Q: What does GGA-PBEsol give for monoclinic HfCdSi2O7 in C2, #5?
A: The lattice parameter a is 6.787 Å, the unit-cell parameter b is 8.563 Å, the lattice parameter c is 4.735 Å, the density is 5.678 g/cm3, the mean nearest-neighbour distance is 1.723 Å and the cell angle beta (conventional cell) is 102.7 deg.

Task: estimate the GGA-PBEsol result for rhombohedral AgLaO2 in R-3m, #166 (+2% uniaxial strain along [0001]).
Answer: lattice parameter a 3.771 Å, lattice parameter c 18.55 Å, density 6.078 g/cm3, mean nearest-neighbour distance 2.131 Å, shortest La nearest-neighbour distance 2.420 Å and longest La–X distance (X = first-shell neighbor) 2.420 Å